Computed values

reactant complex of the gas-phase ligand exchange MoCp(CO)2(NO) + Al(CH3)3 → Mo(CH3)(CO)2(NO) + Al(CH3)2Cp, 2S+1 = 1
functional: ωB97X-D3(BJ)
Mo-C distance (bond that the reaction breaks): 2.33 Å
Mo-C Mayer bond order (bond that the reaction breaks): 1.88
Al-C distance (bond that the reaction breaks): 1.98 Å
Al-C Mayer bond order (bond that the reaction breaks): 1.02
Mo-C distance (bond that the reaction forms): 4.09 Å
Mo-C Mayer bond order (bond that the reaction forms): 0.00